Within band alignment (HSE06, as a correction to r2SCAN+rVV10), the ZnInIO6(1 1 0) surface [P4_2nm] (against: SiC) is found to have an electron barrier height Φe from cubic SiC calculated with HSE06 of -2.61 eV, an Ev(cubic SiC) − Ev at the HSE06 level of 2.83 eV and a HSE06 minimum band offset with respect to cubic SiC of -2.61 eV.